DFT results

crystal, case, functional, remark, leaving-group distance d(Al–N_lg) at the attacked Al [Å], r(Al_attacked–N_molecule) [Å], "N–H distance (N from the molecule, H the transferred atom) [Å]", leaving N–transferred H separation [Å]
amorphous AlN, "reaction Al-N + NH3 → Al-NH2 + H-N of one molecule with one Al-N bond, at one 1.86 Å bond picked for a low product, with the attacked Al bonded to 4 N, and the leaving N to 4 Al at angles of 94°, 101° and 139° to the bond, with the molecule beside it, before it reacts", r²SCAN+rVV10, a learned potential made the glass; other bonds change too, 1.85, 2.54, 1.06, 1.72